At the r²SCAN+rVV10 level, Mn substituting for Ru in Ba3ZrRu2O9 (space group P63/mmc) (1 in 4) (remark: doubtful: the cells may be in different spin or electronic states, so their differences needn't come from the stated change) shows a density of states within about 0.4 eV of the Fermi level of 0.251 states/eV per atom.
According to DFT-r2SCAN, neutral In on the As site (In_As) in hexagonal InTa4C2As (space group P-6m2) (32-atom simulation cell) has a density of states within about 0.4 eV of the Fermi level of 0.351 states/eV per atom.
According to HSE12s, trigonal Al9Cu2Ni2Pt2 (space group P3m1) has a density of states within about 0.4 eV of the Fermi level of 0.167 states/eV per atom.
According to DFT-PBEsol, C incorporated on the N sublattice (C_N) (next to 5 Ti and 1 Zr) in tetragonal Nb2Ti2ZrN5 (space group I4mm) (1 out of 25) has a density of states within about 0.4 eV of the Fermi level of 0.383 states/eV per atom.
According to DFT-HSE06, W incorporated on the Cu sublattice (W_Cu) in cubic Cu3AsS4 (space group P-43m) (1 out of 12) has a density of states within about 0.4 eV of the Fermi level of 0.206 states/eV per atom.
At the HLE17 level, Se incorporated on the O sublattice (Se_O) in cubic RuO2 (space group Pa-3) (1 out of 32) shows a density of states within about 0.4 eV of the Fermi level of 0.597 states/eV per atom.
At the r²SCAN+SOC level, Bi incorporated on the Te sublattice (Bi_Te) in orthorhombic CdCu2GeSe2Te2 (space group Fmm2) (1 out of 8) shows a density of states within about 0.4 eV of the Fermi level of 0.164 states/eV per atom.
According to DFT-r2SCAN, trigonal ordered Ba0.75Sr0.25Si2 (space group P-3m1) has a density of states within about 0.4 eV of the Fermi level of 0.245 states/eV per atom, a shear modulus (Hill average) of 41.62 GPa, a Young's modulus (Hill average) of 100.4 GPa, an elastic constant C11 of 127.2 GPa, an elastic constant C12 of 34.74 GPa and an elastic constant C13 of 28.51 GPa.
At the DFT (LDA) level, tetragonal IrRuO4 (space group I41md) shows a density of states within about 0.4 eV of the Fermi level of 0.488 states/eV per atom.
According to DFT-PBEsol, a neutral native F interstitial (F_i) in trigonal BiCs2F6 (space group P-3m1) (27-atom simulation cell) (remark: doubtful: the average over energy may be far from the value at the Fermi level itself, and can even change the other way) has a density of states within about 0.4 eV of the Fermi level of 0.211 states/eV per atom.
At the DFT-r2SCAN level, PdNi5Se8 (space group I-4m2) shows a density of states within about 0.4 eV of the Fermi level of 0.572 states/eV per atom.
At the r²SCAN+rVV10 level, Ru incorporated on the Ir sublattice (Ru_Ir) (13-fold site) in tetragonal Ir6Ti2B (space group P4/mmm) (1 out of 24) shows a density of states within about 0.4 eV of the Fermi level of 0.343 states/eV per atom.
At the vdW-DF-C09 level, Nb2SSe3 (space group P-6m2) shows a density of states within about 0.4 eV of the Fermi level of 0.743 states/eV per atom.
According to DFT-r2SCAN, Au incorporated on the Co sublattice (Au_Co) in tetragonal SnCoLa5 (space group P4/mmm) (1 out of 4) has a density of states within about 0.4 eV of the Fermi level of 1.117 states/eV per atom.
At the DFT-PBEsol level, a neutral native Ag interstitial (Ag_i) in tetragonal ZnAgSr2 (space group P4/mmm) (32-atom simulation cell) shows a density of states within about 0.4 eV of the Fermi level of 0.686 states/eV per atom.
At the DFT-HSE06 level, a neutral Ni vacancy (V_Ni) in cubic Ni6BSn2 (space group Fm-3m) (36-atom simulation cell) shows a density of states within about 0.4 eV of the Fermi level of 0.391 states/eV per atom.
At the DFT-r2SCAN level, orthorhombic AuLa (space group Pnma) shows a density of states within about 0.4 eV of the Fermi level of 0.815 states/eV per atom.
According to DFT-PBEsol, a neutral Cu vacancy (V_Cu) (site 1 of 2) in tetragonal SnCu3 (space group I4/mmm) (32-atom simulation cell) has a density of states within about 0.4 eV of the Fermi level of 0.269 states/eV per atom.
At the DFT-PBEsol level, a neutral H interstitial in WB4 (space group P63/mmc) (40-atom cell) shows a density of states within about 0.4 eV of the Fermi level of 0.097 states/eV per atom.
According to DFT-PBEsol, hexagonal CuSrAs (space group P63/mmc) has a density of states within about 0.4 eV of the Fermi level of 0.172 states/eV per atom.
According to DFT-HSE06, hexagonal Ga2NiZr6 (space group P-62m) has a density of states within about 0.4 eV of the Fermi level of 0.834 states/eV per atom.
According to DFT-PBEsol, a neutral Mo vacancy (V_Mo) in orthorhombic ordered W0.5Mo0.5Ge2 (space group Cmmm) (36-atom simulation cell) has a density of states within about 0.4 eV of the Fermi level of 0.221 states/eV per atom.
According to HSE06+D3(BJ), triclinic TaHf2S5Te (space group P1) has a density of states within about 0.4 eV of the Fermi level of 0.274 states/eV per atom.
At the DFT (LDA) level, rhombohedral Ga3WHf2 (space group R-3m) shows a density of states within about 0.4 eV of the Fermi level of 0.543 states/eV per atom.